{"formula": "Mo₃Ir on an amorphous HfSiO₄ substrate", "xc": "DFT (r2SCAN)", "remark": "a learned potential made the glass; this method failed a lab check: effective work function on HfO₂", "eWF [eV]": 4.30}